Relaxed structures from a DFT study of the reaction Mg-O-H* + SiH3(NiPr2) → Mg-O-SiH3* + HNiPr2 (next cycle's ligand exchange; following O-H* + MgCp2 → O-Mg(C5H5)* + CpH and then O-Mg(C5H5)* + H2O → O-Mg(OH)* + CpH; the grafted Mg is bonded to two O and one OH of the surface) on α-cristobalite SiO2(101) with 4.9 single silanols per nm²

They can include metastable forms, forms that only their symmetry keeps from distorting, and reference structures, such as a clean host or a free molecule. Many lattices were held, and may come from another functional. Learned potentials proposed many of the starting structures, and made any amorphous part.

A slab (6 C, 33 H, 1 Mg, 1 N, 65 O and 33 Si atoms), relaxed in r2SCAN+rVV10 with the first 40 atoms held:
139
Lattice="12.8567 0 0 -2.0524 12.6918 0 0 0 27.5" pbc="T T F"
H 7.08 2.814 6
H 3.353 5.987 6
H -0.375 9.16 6
H 8.755 12.333 6
H 1.73 0.184 6.474
H 10.859 3.357 6.474
H 7.132 6.53 6.474
H 3.405 9.703 6.474
O 5.86 1.102 7.332
O 2.133 4.275 7.332
O 11.262 7.448 7.332
O 7.535 10.621 7.332
Si 6.589 2.542 7.355
Si 2.862 5.715 7.355
Si -0.866 8.888 7.355
Si 8.264 12.061 7.355
Si 2.254 0.294 7.843
O 9.266 0.518 7.774
Si 11.383 3.467 7.843
O 5.539 3.691 7.774
Si 7.656 6.64 7.843
O 1.812 6.864 7.774
Si 3.929 9.813 7.843
O 10.942 10.037 7.774
O 0 2.816 7.898
O 9.129 5.989 7.898
O 5.402 9.162 7.898
O 1.675 12.335 7.898
Si 5.232 0.017 8.345
O 2.383 1.84 8.29
Si 1.505 3.19 8.345
O 11.512 5.013 8.29
Si 10.634 6.363 8.345
O 7.785 8.186 8.29
Si 6.907 9.536 8.345
O 4.058 11.358 8.29
O 7.806 2.577 8.414
O 4.078 5.75 8.414
O 0.351 8.923 8.414
O 9.48 12.096 8.414
Si 9.108 1.719 8.856
O 10.407 2.677 8.867
Si 5.378 4.893 8.856
O 6.681 5.849 8.866
Si 1.652 8.065 8.851
O 2.956 9.019 8.866
Si 10.779 11.237 8.854
O -0.777 12.193 8.865
O 5.221 0.668 9.827
O 1.517 3.839 9.817
O 10.654 7.003 9.826
O 6.952 10.184 9.819
O 1.47 7.467 10.342
O 10.558 10.649 10.342
O 8.939 1.147 10.365
O 5.188 4.342 10.364
O 9.183 5.346 11.24
O 5.452 8.522 11.202
Si 6.255 9.927 11.239
O 1.673 11.728 11.223
Si 4.515 0.443 11.268
O 0.056 2.186 11.251
Si 0.846 3.604 11.26
Si 9.972 6.763 11.261
O 5.229 11.138 11.548
O 3.56 1.683 11.645
O -0.181 4.819 11.571
O 8.948 7.971 11.589
Si 9.399 1.366 11.906
Si 5.635 4.558 11.908
Si 1.914 7.739 11.876
Si 11.059 10.859 11.872
O -0.342 10.223 12.094
O 10.867 0.784 12.213
O 7.109 3.954 12.171
O 3.385 7.132 12.183
O 2.036 9.302 12.207
O -1.687 12.429 12.227
O 9.469 2.93 12.292
O 5.765 6.131 12.283
O 5.722 0.435 12.375
Si 12.437 1.133 12.399
O 1.997 3.659 12.385
Si 8.658 4.322 12.389
O 11.12 6.783 12.404
Si 4.935 7.508 12.365
O 7.388 9.952 12.394
Si 1.191 10.69 12.406
Si -0.398 5.93 12.729
Si 8.724 9.094 12.735
Si 4.996 12.278 12.658
O 8.328 0.55 12.829
Si 3.304 2.792 12.821
O 0.859 6.946 12.824
O 9.987 10.093 12.831
O 4.585 3.799 12.862
O 8.907 5.021 13.846
O 5.207 8.259 13.806
O 1.456 11.315 13.82
O -0.12 1.79 13.859
H 0.813 1.777 14.143
H 6.133 8.21 14.097
O 8.357 8.36 14.15
H 4.946 10.545 14.091
O 4.641 11.469 14.082
O 2.929 2.158 14.237
H 9.824 4.986 14.158
O -0.716 5.204 14.156
H -0.306 4.344 14.312
H 8.709 7.47 14.279
H 3.627 1.655 14.828
H 2.99 9.196 14.941
Mg 2.783 11.837 15.022
H 0.836 8.133 15.1
H 0.584 9.856 15.347
O 4.606 0.903 15.624
C 1.036 8.964 15.779
H 2.813 6.99 15.853
C 2.546 9.096 15.943
H 5.14 1.495 16.15
H 4.969 12.284 16.276
C 3.086 7.799 16.535
H 4.91 9.801 16.459
H 4.172 7.782 16.63
H 0.555 8.723 16.733
N 2.916 10.377 16.692
C 4.343 10.385 17.196
H 0.533 11.453 17.18
C 4.938 11.79 17.247
H 2.633 7.582 17.507
H 5.969 11.722 17.603
Si 1.718 10.933 17.887
H 4.388 12.426 17.944
C 4.518 9.741 18.573
H 4.05 8.763 18.651
H 2.345 12.019 18.665
H 5.583 9.627 18.788
H 1.319 9.854 18.826
H 4.1 10.386 19.353

A slab (16 H, 1 Mg, 65 O and 32 Si atoms), relaxed in r2SCAN+rVV10 with the first 40 atoms held:
114
Lattice="12.8567 0 0 -2.0524 12.6918 0 0 0 27.5" pbc="T T F"
H 7.08 2.814 6
H 3.353 5.987 6
H -0.375 9.16 6
H 8.755 12.333 6
H 1.73 0.184 6.474
H 10.859 3.357 6.474
H 7.132 6.53 6.474
H 3.405 9.703 6.474
O 5.86 1.102 7.332
O 2.133 4.275 7.332
O 11.262 7.448 7.332
O 7.535 10.621 7.332
Si 6.589 2.542 7.355
Si 2.862 5.715 7.355
Si -0.866 8.888 7.355
Si 8.264 12.061 7.355
Si 2.254 0.294 7.843
O 9.266 0.518 7.774
Si 11.383 3.467 7.843
O 5.539 3.691 7.774
Si 7.656 6.64 7.843
O 1.812 6.864 7.774
Si 3.929 9.813 7.843
O 10.942 10.037 7.774
O 0 2.816 7.898
O 9.129 5.989 7.898
O 5.402 9.162 7.898
O 1.675 12.335 7.898
Si 5.232 0.017 8.345
O 2.383 1.84 8.29
Si 1.505 3.19 8.345
O 11.512 5.013 8.29
Si 10.634 6.363 8.345
O 7.785 8.186 8.29
Si 6.907 9.536 8.345
O 4.058 11.358 8.29
O 7.806 2.577 8.414
O 4.078 5.75 8.414
O 0.351 8.923 8.414
O 9.48 12.096 8.414
Si 9.107 1.722 8.848
Si 5.381 4.896 8.848
O 10.408 2.676 8.867
O 6.68 5.854 8.863
Si 1.649 8.064 8.855
O 2.953 9.02 8.864
Si 10.778 11.235 8.856
O -0.776 12.193 8.865
O 5.293 0.639 9.83
O 10.657 7.009 9.821
O 6.873 10.204 9.824
O 1.529 3.779 9.855
O 5.209 4.319 10.341
O 1.457 7.465 10.342
O 10.553 10.653 10.344
O 8.915 1.152 10.351
Si 4.473 0.452 11.197
O 9.139 5.374 11.214
Si 9.959 6.773 11.248
O 5.395 8.568 11.24
O 1.634 11.742 11.213
O -0.018 2.177 11.268
Si 0.855 3.549 11.306
Si 6.212 9.96 11.272
O 3.556 1.74 11.46
O -0.121 4.805 11.615
O 8.949 7.992 11.566
O 5.192 11.166 11.682
Si 9.356 1.407 11.887
Si 5.628 4.578 11.883
Si 1.898 7.743 11.88
Si 11.039 10.856 11.881
O -0.36 10.235 12.107
O 10.792 0.757 12.211
O 9.48 2.972 12.246
O 7.093 3.962 12.193
O 5.763 6.154 12.217
O 3.36 7.116 12.175
O 2.023 9.313 12.182
O -1.731 12.429 12.242
O 5.592 0.457 12.427
Si 12.358 1.113 12.399
Si 8.644 4.349 12.374
O 11.105 6.757 12.388
Si 4.904 7.51 12.379
O 7.384 9.968 12.384
Si 1.177 10.686 12.414
O 1.952 3.48 12.498
Si -0.4 5.935 12.74
Si 8.706 9.096 12.728
Si 4.943 12.352 12.734
O 8.226 0.684 12.81
Si 3.368 2.707 12.782
O 4.538 3.844 12.803
O 0.833 6.974 12.834
O 9.97 10.092 12.837
O 8.913 5.043 13.829
O 5.155 8.185 13.844
O 1.46 11.327 13.821
O -0.246 1.753 13.88
O 3.412 1.821 14.096
H 9.837 5.025 14.124
H 6.079 8.196 14.137
O 8.344 8.341 14.129
H 0.669 1.689 14.184
O -0.749 5.215 14.165
H 8.673 7.439 14.237
O 4.532 11.836 14.249
Mg 4.463 0.171 14.294
H -0.351 4.351 14.32
H 4.587 10.89 14.435
H 4.039 1.657 15.941
O 4.646 0.924 16.173
H 4.411 0.581 17.039

A slab (18 H, 1 Mg, 65 O and 33 Si atoms), relaxed in r2SCAN+rVV10 with the first 40 atoms held:
117
Lattice="12.8567 0 0 -2.0524 12.6918 0 0 0 27.5" pbc="T T F"
H 7.08 2.814 6
H 3.353 5.987 6
H -0.375 9.16 6
H 8.755 12.333 6
H 1.73 0.184 6.474
H 10.859 3.357 6.474
H 7.132 6.53 6.474
H 3.405 9.703 6.474
O 5.86 1.102 7.332
O 2.133 4.275 7.332
O 11.262 7.448 7.332
O 7.535 10.621 7.332
Si 6.589 2.542 7.355
Si 2.862 5.715 7.355
Si -0.866 8.888 7.355
Si 8.264 12.061 7.355
Si 2.254 0.295 7.843
O 9.267 0.518 7.773
Si 11.383 3.467 7.843
O 5.539 3.691 7.773
Si 7.656 6.64 7.843
O 1.812 6.864 7.773
Si 3.929 9.813 7.843
O 10.941 10.037 7.773
O 0 2.816 7.898
O 9.129 5.989 7.898
O 5.402 9.162 7.898
O 1.675 12.335 7.898
Si 5.232 0.017 8.345
O 2.383 1.84 8.29
Si 1.505 3.19 8.345
O 11.512 5.013 8.29
Si 10.634 6.363 8.345
O 7.785 8.186 8.29
Si 6.907 9.536 8.345
O 4.058 11.358 8.29
O 7.806 2.577 8.414
O 4.078 5.75 8.414
O 0.351 8.923 8.414
O 9.481 12.096 8.414
Si 9.11 1.723 8.849
O 10.409 2.678 8.866
Si 5.378 4.896 8.855
O 6.682 5.849 8.864
Si 1.649 8.063 8.854
O 2.954 9.02 8.864
Si 10.778 11.235 8.857
O -0.776 12.193 8.864
O 1.512 3.83 9.821
O 10.651 7.008 9.821
O 6.948 10.182 9.819
O 5.243 0.623 9.857
O 1.451 7.459 10.337
O 10.558 10.654 10.346
O 8.928 1.155 10.353
O 5.192 4.346 10.363
O 0.048 2.163 11.24
O 9.179 5.347 11.227
O 5.441 8.507 11.182
Si 6.251 9.904 11.235
O 1.63 11.697 11.237
Si 4.494 0.392 11.271
Si 0.826 3.587 11.257
Si 9.967 6.765 11.256
O 5.22 11.121 11.544
O -0.2 4.794 11.577
O 8.94 7.971 11.578
O 3.58 1.659 11.654
Si 9.396 1.384 11.887
Si 5.649 4.57 11.904
Si 1.901 7.709 11.875
Si 11.037 10.848 11.886
O 3.38 7.104 12.136
O -0.372 10.198 12.117
O 10.849 0.768 12.186
O 7.117 3.955 12.164
O 2.014 9.273 12.208
O -1.697 12.419 12.246
O 9.481 2.941 12.283
O 5.769 6.137 12.293
Si 12.415 1.119 12.391
O 1.985 3.624 12.378
Si 8.665 4.331 12.389
O 11.118 6.785 12.392
Si 4.916 7.506 12.357
O 7.371 9.936 12.396
Si 1.161 10.645 12.43
O 5.648 0.313 12.473
Si -0.416 5.914 12.733
Si 8.706 9.076 12.743
Si 5.031 12.244 12.666
O 8.297 0.583 12.789
Si 3.314 2.802 12.796
O 4.592 3.797 12.846
O 0.857 6.906 12.82
O 9.956 10.092 12.833
O -0.177 1.798 13.847
O 8.912 5.042 13.836
O 5.15 8.283 13.782
O 1.444 11.283 13.84
O -0.772 5.185 14.146
O 8.347 8.334 14.147
O 4.706 11.514 14.13
H 0.726 1.733 14.193
O 2.975 2.153 14.227
H 9.817 4.985 14.178
H 6.043 8.189 14.15
H 4.909 10.565 14.196
H -0.358 4.333 14.329
H 8.691 7.441 14.281
Mg 2.824 12.335 14.482
H 3.732 1.876 14.828
H 7.315 2.322 15.164
O 5.026 1.197 15.488
Si 6.119 2.257 16.053
H 5.53 3.62 16.124
H 6.593 1.881 17.411

A slab (18 H, 1 Mg, 65 O and 33 Si atoms), relaxed in r2SCAN+rVV10 with the first 40 atoms held:
117
Lattice="12.8567 0 0 -2.0524 12.6918 0 0 0 27.5" pbc="T T F"
H 7.08 2.814 6
H 3.353 5.987 6
H -0.375 9.16 6
H 8.755 12.333 6
H 1.73 0.184 6.474
H 10.859 3.357 6.474
H 7.132 6.53 6.474
H 3.405 9.703 6.474
O 5.86 1.102 7.332
O 2.133 4.275 7.332
O 11.262 7.448 7.332
O 7.535 10.621 7.332
Si 6.589 2.542 7.355
Si 2.862 5.715 7.355
Si -0.866 8.888 7.355
Si 8.264 12.061 7.355
Si 2.254 0.295 7.843
O 9.267 0.518 7.773
Si 11.383 3.467 7.843
O 5.539 3.691 7.773
Si 7.656 6.64 7.843
O 1.812 6.864 7.773
Si 3.929 9.813 7.843
O 10.941 10.037 7.773
O 0 2.816 7.898
O 9.129 5.989 7.898
O 5.402 9.162 7.898
O 1.675 12.335 7.898
Si 5.232 0.017 8.345
O 2.383 1.84 8.29
Si 1.505 3.19 8.345
O 11.512 5.013 8.29
Si 10.634 6.363 8.345
O 7.785 8.186 8.29
Si 6.907 9.536 8.345
O 4.058 11.358 8.29
O 7.806 2.577 8.414
O 4.078 5.75 8.414
O 0.351 8.923 8.414
O 9.481 12.096 8.414
Si 9.11 1.722 8.848
O 10.408 2.679 8.866
Si 5.379 4.896 8.855
O 6.682 5.849 8.864
Si 1.649 8.063 8.854
O 2.954 9.02 8.864
Si 10.778 11.235 8.856
O -0.776 12.193 8.864
O 1.509 3.829 9.822
O 10.648 7.007 9.822
O 6.947 10.183 9.819
O 5.243 0.624 9.856
O 8.929 1.148 10.349
O 1.453 7.461 10.337
O 10.557 10.649 10.343
O 5.195 4.346 10.364
O 0.039 2.171 11.246
O 9.174 5.352 11.233
O 5.442 8.51 11.186
Si 6.251 9.906 11.236
O 1.63 11.701 11.236
Si 4.493 0.396 11.269
Si 0.824 3.591 11.26
Si 9.965 6.768 11.259
O 5.22 11.123 11.545
O 3.578 1.662 11.65
O -0.197 4.803 11.582
O 8.94 7.976 11.582
Si 9.398 1.38 11.882
Si 5.65 4.57 11.905
Si 1.903 7.714 11.875
Si 11.04 10.848 11.881
O 3.381 7.106 12.138
O -0.37 10.197 12.112
O 10.849 0.761 12.183
O 7.117 3.952 12.167
O 2.02 9.279 12.206
O -1.692 12.42 12.232
O 9.485 2.939 12.269
O 5.77 6.137 12.292
Si 12.415 1.116 12.391
O 1.983 3.624 12.381
Si 8.667 4.327 12.39
O 11.116 6.788 12.395
Si 4.918 7.506 12.36
O 7.372 9.941 12.397
Si 1.162 10.647 12.428
O 5.648 0.318 12.471
Si -0.414 5.924 12.737
Si 8.708 9.083 12.744
Si 5.03 12.249 12.665
O 8.297 0.586 12.788
Si 3.314 2.802 12.795
O 4.59 3.799 12.843
O 0.858 6.917 12.822
O 9.959 10.097 12.832
O 8.917 5.021 13.843
O 5.151 8.28 13.787
O 1.44 11.286 13.84
O -0.177 1.778 13.853
O 4.702 11.522 14.13
H 0.724 1.705 14.202
O 2.981 2.149 14.225
H 9.824 4.963 14.181
O -0.768 5.203 14.154
H 6.042 8.181 14.157
O 8.346 8.349 14.152
H 4.919 10.578 14.209
H 8.718 7.472 14.311
H -0.313 4.381 14.37
Mg 2.823 12.332 14.484
H 3.74 1.875 14.826
H 7.399 2.159 15.264
O 5.028 1.196 15.492
H 5.631 3.635 15.964
Si 6.136 2.24 16.054
H 6.48 1.962 17.473

A slab (18 H, 1 Mg, 65 O and 33 Si atoms), relaxed in r2SCAN+rVV10 with the first 40 atoms held:
117
Lattice="12.8567 0 0 -2.0524 12.6918 0 0 0 27.5" pbc="T T F"
H 7.08 2.814 6
H 3.353 5.987 6
H -0.375 9.16 6
H 8.755 12.333 6
H 1.73 0.184 6.474
H 10.859 3.357 6.474
H 7.132 6.53 6.474
H 3.405 9.703 6.474
O 5.86 1.102 7.332
O 2.133 4.275 7.332
O 11.262 7.448 7.332
O 7.535 10.621 7.332
Si 6.589 2.542 7.355
Si 2.862 5.715 7.355
Si -0.866 8.888 7.355
Si 8.264 12.061 7.355
Si 2.254 0.295 7.843
O 9.267 0.518 7.773
Si 11.383 3.467 7.843
O 5.539 3.691 7.773
Si 7.656 6.64 7.843
O 1.812 6.864 7.773
Si 3.929 9.813 7.843
O 10.941 10.037 7.773
O 0 2.816 7.898
O 9.129 5.989 7.898
O 5.402 9.162 7.898
O 1.675 12.335 7.898
Si 5.232 0.017 8.345
O 2.383 1.84 8.29
Si 1.505 3.19 8.345
O 11.512 5.013 8.29
Si 10.634 6.363 8.345
O 7.785 8.186 8.29
Si 6.907 9.536 8.345
O 4.058 11.358 8.29
O 7.806 2.577 8.414
O 4.078 5.75 8.414
O 0.351 8.923 8.414
O 9.481 12.096 8.414
Si 9.109 1.722 8.849
O 10.408 2.678 8.866
Si 5.379 4.896 8.854
O 6.682 5.85 8.864
Si 1.649 8.063 8.854
O 2.954 9.02 8.864
Si 10.778 11.235 8.856
O -0.776 12.192 8.864
O 1.512 3.826 9.824
O 10.652 7.011 9.82
O 6.949 10.183 9.819
O 5.244 0.623 9.857
O 1.452 7.458 10.336
O 10.554 10.652 10.344
O 8.926 1.154 10.354
O 5.195 4.345 10.362
O 0.04 2.166 11.245
O 9.179 5.352 11.224
O 5.435 8.519 11.185
Si 6.252 9.911 11.235
O 1.626 11.702 11.235
Si 4.492 0.395 11.269
Si 0.826 3.585 11.261
Si 9.968 6.769 11.254
O 5.229 11.134 11.541
O 3.583 1.666 11.65
O -0.196 4.797 11.58
O 8.94 7.974 11.578
Si 9.393 1.388 11.888
Si 5.651 4.575 11.902
Si 1.902 7.711 11.874
Si 11.036 10.847 11.883
O 3.381 7.105 12.136
O -0.373 10.197 12.111
O 10.843 0.765 12.188
O 7.118 3.959 12.164
O 2.016 9.276 12.201
O -1.7 12.419 12.242
O 9.484 2.946 12.278
O 5.774 6.144 12.282
Si 12.41 1.117 12.393
O 1.981 3.615 12.387
Si 8.667 4.336 12.386
O 11.119 6.788 12.39
Si 4.917 7.509 12.356
O 7.371 9.939 12.398
Si 1.159 10.645 12.425
O 5.643 0.314 12.473
Si -0.414 5.919 12.733
Si 8.706 9.078 12.744
Si 5.029 12.252 12.666
O 8.287 0.601 12.796
Si 3.32 2.804 12.798
O 4.587 3.813 12.842
O 0.859 6.911 12.821
O 9.956 10.093 12.833
O 8.919 5.044 13.833
O 5.153 8.277 13.786
O 1.438 11.279 13.838
O -0.185 1.788 13.852
O -0.775 5.195 14.148
O 8.348 8.335 14.147
O 4.703 11.517 14.127
H 0.716 1.717 14.202
O 3.002 2.15 14.231
H 9.827 4.99 14.169
H 6.043 8.177 14.155
H 4.927 10.574 14.204
H -0.346 4.355 14.347
H 8.698 7.445 14.284
Mg 2.82 12.322 14.486
H 3.763 1.874 14.831
H 6.692 3.11 15.321
O 5.02 1.17 15.513
Si 6.107 2.115 16.263
H 7.227 1.301 16.809
H 5.484 2.861 17.386

A slab (18 H, 1 Mg, 65 O and 33 Si atoms), relaxed in r2SCAN+rVV10 with the first 40 atoms held:
117
Lattice="12.8567 0 0 -2.0524 12.6918 0 0 0 27.5" pbc="T T F"
H 7.08 2.814 6
H 3.353 5.987 6
H -0.375 9.16 6
H 8.755 12.333 6
H 1.73 0.184 6.474
H 10.859 3.357 6.474
H 7.132 6.53 6.474
H 3.405 9.703 6.474
O 5.86 1.102 7.332
O 2.133 4.275 7.332
O 11.262 7.448 7.332
O 7.535 10.621 7.332
Si 6.589 2.542 7.355
Si 2.862 5.715 7.355
Si -0.866 8.888 7.355
Si 8.264 12.061 7.355
Si 2.254 0.294 7.843
O 9.266 0.518 7.774
Si 11.383 3.467 7.843
O 5.539 3.691 7.774
Si 7.656 6.64 7.843
O 1.812 6.864 7.774
Si 3.929 9.813 7.843
O 10.942 10.037 7.774
O 0 2.816 7.898
O 9.129 5.989 7.898
O 5.402 9.162 7.898
O 1.675 12.335 7.898
Si 5.232 0.017 8.345
O 2.383 1.84 8.29
Si 1.505 3.19 8.345
O 11.512 5.013 8.29
Si 10.634 6.363 8.345
O 7.785 8.186 8.29
Si 6.907 9.536 8.345
O 4.058 11.358 8.29
O 7.806 2.577 8.414
O 4.078 5.75 8.414
O 0.351 8.923 8.414
O 9.48 12.096 8.414
Si 9.105 1.722 8.843
Si 5.381 4.895 8.844
O 10.41 2.672 8.868
O 6.68 5.853 8.865
Si 1.649 8.064 8.86
O 2.955 9.018 8.864
Si 10.779 11.236 8.858
O -0.776 12.196 8.865
O 5.29 0.645 9.832
O 10.663 7.015 9.819
O 6.884 10.186 9.83
O 1.535 3.777 9.855
O 8.882 1.145 10.335
O 5.215 4.291 10.33
O 1.453 7.477 10.35
O 10.563 10.671 10.354
Si 4.514 0.365 11.209
O 9.206 5.349 11.216
O 1.699 11.649 11.156
O 0.025 2.161 11.29
Si 0.872 3.543 11.308
Si 9.994 6.765 11.259
O 5.446 8.546 11.288
Si 6.25 9.944 11.293
O 3.545 1.618 11.528
O -0.106 4.782 11.638
O 8.97 7.964 11.601
O 5.241 11.16 11.685
Si 9.394 1.378 11.848
Si 5.701 4.544 11.853
Si 1.934 7.714 11.886
Si 11.073 10.84 11.888
O 10.826 0.681 12.072
O 7.164 3.919 12.132
O 3.398 7.065 12.111
O -0.323 10.212 12.078
O 9.561 2.937 12.219
O 5.807 6.11 12.195
O 2.054 9.273 12.241
O -1.693 12.407 12.298
O 5.63 0.381 12.43
Si 12.365 1.078 12.381
Si 8.712 4.308 12.361
O 11.154 6.763 12.385
Si 4.934 7.46 12.39
O 7.435 9.968 12.39
Si 1.213 10.658 12.402
O 2.018 3.493 12.463
Si 3.413 2.716 12.714
O 8.291 0.675 12.816
O 4.631 3.769 12.787
Si -0.371 5.924 12.76
O 0.887 6.928 12.846
Si 8.741 9.083 12.754
O 10.019 10.065 12.847
Si 5.011 12.337 12.75
O 12.53 1.773 13.847
O 8.95 4.976 13.826
O 1.461 11.393 13.768
O 5.117 8.045 13.886
O 3.433 1.852 14.105
H 9.861 4.952 14.155
O -0.743 5.216 14.182
H 6.02 8.163 14.21
O 8.374 8.369 14.169
H 8.743 7.495 14.343
O 4.639 11.818 14.264
Mg 4.663 0.024 14.421
H -0.299 4.387 14.394
H 0.105 1.249 14.527
H 3.976 2.149 14.873
H 5.215 12.068 15.005
O 5.202 1.173 15.82
H 7.597 0.504 16.427
H 7.033 2.821 16.582
Si 6.471 1.456 16.76
H 6.196 1.25 18.206

A slab (18 H, 1 Mg, 65 O and 33 Si atoms), relaxed in r2SCAN+rVV10 with the first 40 atoms held:
117
Lattice="12.8567 0 0 -2.0524 12.6918 0 0 0 27.5" pbc="T T F"
H 7.08 2.814 6
H 3.353 5.987 6
H -0.375 9.16 6
H 8.755 12.333 6
H 1.73 0.184 6.474
H 10.859 3.357 6.474
H 7.132 6.53 6.474
H 3.405 9.703 6.474
O 5.86 1.102 7.332
O 2.133 4.275 7.332
O 11.262 7.448 7.332
O 7.535 10.621 7.332
Si 6.589 2.542 7.355
Si 2.862 5.715 7.355
Si -0.866 8.888 7.355
Si 8.264 12.061 7.355
Si 2.254 0.294 7.843
O 9.266 0.518 7.774
Si 11.383 3.467 7.843
O 5.539 3.691 7.774
Si 7.656 6.64 7.843
O 1.812 6.864 7.774
Si 3.929 9.813 7.843
O 10.942 10.037 7.774
O 0 2.816 7.898
O 9.129 5.989 7.898
O 5.402 9.162 7.898
O 1.675 12.335 7.898
Si 5.232 0.017 8.345
O 2.383 1.84 8.29
Si 1.505 3.19 8.345
O 11.512 5.013 8.29
Si 10.634 6.363 8.345
O 7.785 8.186 8.29
Si 6.907 9.536 8.345
O 4.058 11.358 8.29
O 7.806 2.577 8.414
O 4.078 5.75 8.414
O 0.351 8.923 8.414
O 9.48 12.096 8.414
Si 9.107 1.722 8.848
Si 5.381 4.896 8.85
O 10.408 2.676 8.867
O 6.681 5.854 8.863
Si 1.649 8.064 8.856
O 2.954 9.019 8.864
Si 10.778 11.235 8.856
O -0.776 12.192 8.865
O 5.295 0.626 9.84
O 10.65 7.007 9.822
O 6.89 10.201 9.821
O 1.524 3.783 9.852
O 8.911 1.147 10.348
O 5.21 4.328 10.347
O 1.451 7.473 10.344
O 10.551 10.655 10.344
Si 4.481 0.434 11.21
O 9.138 5.373 11.225
O 5.399 8.561 11.224
O 1.626 11.732 11.217
O -0.021 2.176 11.266
Si 0.844 3.552 11.299
Si 9.955 6.775 11.252
Si 6.212 9.957 11.258
O 3.573 1.729 11.48
O -0.137 4.804 11.607
O 8.942 7.992 11.571
O 5.19 11.168 11.63
Si 9.348 1.398 11.885
Si 5.627 4.583 11.891
Si 1.893 7.742 11.884
Si 11.032 10.858 11.882
O -0.369 10.229 12.109
O 10.786 0.753 12.208
O 9.472 2.964 12.246
O 7.09 3.966 12.207
O 5.76 6.157 12.237
O 3.359 7.118 12.164
O 2.014 9.309 12.204
O -1.733 12.431 12.245
Si 12.352 1.114 12.398
Si 8.644 4.345 12.383
O 11.103 6.764 12.389
Si 4.901 7.518 12.373
O 7.371 9.968 12.385
Si 1.165 10.683 12.422
O 5.584 0.406 12.461
O 1.952 3.496 12.479
Si -0.407 5.931 12.738
Si 8.696 9.099 12.73
Si 4.953 12.311 12.735
O 8.214 0.675 12.804
Si 3.357 2.716 12.785
O 4.539 3.844 12.812
O 0.833 6.961 12.834
O 9.959 10.098 12.836
O 8.918 5.025 13.842
O 5.139 8.218 13.829
O 1.436 11.333 13.828
O -0.259 1.762 13.876
O 3.369 1.859 14.115
H 9.846 5.02 14.126
H 6.058 8.229 14.135
O 8.331 8.352 14.133
H 0.647 1.685 14.203
O -0.764 5.208 14.159
O 4.651 11.709 14.232
Mg 4.378 0.213 14.282
H -0.357 4.349 14.323
H 8.677 7.46 14.258
H 4.627 10.746 14.325
H 4.852 1.998 15.631
H 7.908 1.436 15.704
O 5.335 1.164 15.777
Si 6.788 1.171 16.625
H 4.843 12.533 17.25
H 6.691 2.236 17.646
